According to PBEsol, Sc2AsO [R-3m] has a resistivity times mean free path, ρλ (mean over directions) of 14.34 10⁻¹⁶ Ω m², a resistivity times mean free path, ρλ (in the basal plane) of 13.61 10⁻¹⁶ Ω m², a resistivity times mean free path, ρλ (along c) of 16.05 10⁻¹⁶ Ω m², a Poisson's ratio (Hill average) of 0.269, a longitudinal speed of sound in a polycrystal of 6.515 km/s and a transverse speed of sound in a polycrystal of 3.663 km/s.
According to PBEsol, Nb2AlMo [P4/mmm] has a resistivity times mean free path, ρλ (mean over directions) of 10.82 10⁻¹⁶ Ω m², a resistivity times mean free path, ρλ (in the basal plane) of 9.684 10⁻¹⁶ Ω m², a resistivity times mean free path, ρλ (along c) of 14.14 10⁻¹⁶ Ω m², a Poisson's ratio (Hill average) of 0.334, a longitudinal speed of sound in a polycrystal of 5.934 km/s and a transverse speed of sound in a polycrystal of 2.963 km/s.
At the PBEsol level, BaRhAg2 [R-3m] shows a resistivity times mean free path, ρλ (mean over directions) of 17.53 10⁻¹⁶ Ω m², a resistivity times mean free path, ρλ (in the basal plane) of 13.21 10⁻¹⁶ Ω m², a resistivity times mean free path, ρλ (along c) of 50.68 10⁻¹⁶ Ω m², a Poisson's ratio (Hill average) of 0.333, a longitudinal speed of sound in a polycrystal of 3.326 km/s and a transverse speed of sound in a polycrystal of 1.666 km/s.
At the r²SCAN level, CuZn2Si [Pmm2] (remark: doubtful) shows a resistivity times mean free path, ρλ (mean over directions) of 8.410 10⁻¹⁶ Ω m².